DFT results

According to r2SCAN, tetragonal Ta$_{2}$W$_{2}$Mo (space group I4mm) has an average volume per atom of 17 Å³/atom. According to r2SCAN, C11b Cr2Al (space group I4/mmm) (+2% uniaxial strain along [100], other dimensions held) has a mean nearest-neighbour (NN) spacing of 2.460 angstrom, a minimum distance from Cr to its nearest neighbors of 2.374 angstrom and a longest Cr–X distance (X = first-shell neighbor) of 2.374 angstrom. According to HSE06, orthorhombic TaMo (space group Cmme) has an E$_{f}$ of -0.1 eV per atom. At the TM level, BaTiAs2 (space group P63/mmc) (+2.4% biaxial strain in the (0001) plane) (remark: doubtful) shows a strain-induced change in total energy of 7.064 meV atom⁻¹. At the PBEsol level, hexagonal tungsten dinitride (WN$_{2}$) (space group P6$_{4}$22) shows an E$_{f}$ of -0.2 eV per atom. According to PET-MAD-S 1.6 (machine-learned potential), orthorhombic HfRhPdAg (space group Pmmm) has an E$_{f}$ of -0.6 eV per atom. According to r2SCAN+SOC, LuAl2Si2 (space group P-3m1) (+0.8% biaxial strain in the (0001) plane) has an average volume per atom of 19 Å³/atom. According to PBEsol, monoclinic LiAg$_{2}$Ga$_{3}$O$_{6}$ (space group C2/m) has an effective mass of electrons of 0.41 m_0. According to HSE06, Zr2PtAl3 (space group Cmmm) has a wavenumber of the lowest-lying optical phonon at the Brillouin zone centre (negative if imaginary) of 92.86 cm⁻¹. According to r2SCAN, orthorhombic Ga$_{4}$AsSb$_{3}$ (space group Amm2) has a ρ of 5.466 g/cm^3, a mean nearest-neighbour (NN) spacing of 2.562 angstrom, an a-axis lattice constant of 4.261 angstrom, a b-axis length of 8.521 angstrom, a c lattice constant of 12.04 angstrom and a Ga-site bond length averaged over the 4 nearest neighbours of 2.609 angstrom. According to r2SCAN+SOC, WMo2C3 (space group Cm) has a calculated VBM–CBM gap of 0.0 eV. At the LDA level, rhombohedral Na$_{5}$CuSb$_{2}$ (space group R-3m) (remark: doubtful) shows an effective mass of electrons of 0.39 m_0. According to r2SCAN, orthorhombic Hf$_{2}$Mo$_{2}$C$_{3}$N (space group Pmmm) has a DOS near E$_{F}$ (about ±0.2 eV) of 0.282 states/eV per atom. According to HSEsol, hexagonal close-packed barium (initial space group Cmcm) has a DOS near E$_{F}$ (about ±0.2 eV) of 1.150 states/eV per atom. At the HSE12s level, trigonal HfZrSnSe$_{6}$ (space group P312) shows a calculated VBM–CBM gap of 0.5 eV. According to OFR2, rhombohedral SiAsH (space group R3m) (same cell size and shape as SiPH) has a calculated direct gap E$_{g}$,dir of 3.046 eV. At the HSE06 level, hexagonal CuIn (space group P6$_{3}$/mmc) (ε_[1-100] = +1.5%, uniaxial) (remark: doubtful: the k-mesh, or the interpolation on it, may be too coarse) shows an average volume per atom of 19 Å³/atom. At the r2SCAN level, M'-type lutetium tantalate ((100) biaxial strain, ε$_{∥}$ = +2.4%, ε$_{⊥}$ = 0) shows a strain-induced change in total energy of 11.32 meV atom⁻¹ and an average in-plane stress (σ$_{xx}$ + σ$_{yy}$)/2 (tensile > 0) of 5.557 GPa. At the optB86b-vdW level, ThSiSe (space group I4/mmm) shows a DOS near E$_{F}$ (about ±0.4 eV) of 0.221 states/eV per atom. According to PET-OMAD-S (machine-learned potential), monoclinic BeSiBiSb (space group Cc) has a Voigt–Reuss–Hill shear modulus of 30.71 GPa, an E$_{Hill}$ of 77.32 GPa, a highest Γ-point phonon frequency of the simulation cell of 495.4 cm⁻¹, a formation energy referenced to the I-42d phases of BeSiSb$_{2}$ and BeSiBi$_{2}$ of 2.517 meV atom⁻¹, a Poisson's ratio (Voigt–Reuss–Hill average) of 0.259 and a speed of sound (longitudinal, polycrystalline) of 3.959 km/s. According to r2SCAN+D3(BJ)-ATM, monoclinic BaHfBi$_{2}$O$_{8}$ (space group C2/m) has a wavenumber of the lowest-lying optical phonon at the Brillouin zone centre (negative if imaginary) of 55.50 cm⁻¹. At the r2SCAN level, monoclinic CSi$_{2}$ (space group C2/m) shows an E$_{f}$ of 0.2 eV per atom. According to PBEsol+DMFT, tetragonal VPd$_{2}$Pt (space group P4/mmm) ((100) biaxial strain, ε$_{∥}$ = -2.4%, ε$_{⊥}$ = 0) has a largest screened d-shell local moment in the paramagnetic phase of 1.341 Bohr magnetons, a largest instantaneous d-electron local moment of 2.225 Bohr magnetons and a quasiparticle mass enhancement factor m*/m$_{b}$ of 2.139. At the HSE06 level, rhombohedral niobium monoxide (NbO) (space group R-3m) shows a wavenumber of the lowest-lying optical phonon at the Brillouin zone centre (negative if imaginary) of 284.8 cm⁻¹.